DFT results

formula  functional  remark  thermodynamic threshold energy at 0 K [eV]
gas-phase dissociative ionization e⁻ + TiMeCl3 → TiMeCl2 + Cl⁺ + 2 e⁻  r2SCAN-D4//ωB97X-D3(BJ)  not checked against measurements  17.51
dissociative electron capture by gaseous AsBr3 to give AsBr2⁻ and atomic bromine  ωB97M-V//ωB97X-D3(BJ)  not checked against measurements; a ground state's spin is unsure  0.53
reaction W(NH2)2(g) + e⁻ → W(NH2)⁺(g) + NH2⁻(g) + e⁻  ωB97M-V//ωB97X-D3(BJ)  not checked against measurements; a ground state's spin is unsure  10.15
the gas-phase dissociative electron attachment e⁻ + ScH(vinyl)2 → ScH(vinyl)⁻ + C2H3  B2GP-PLYP-D3(BJ)//ωB97X-D3(BJ)  not checked against measurements  3.13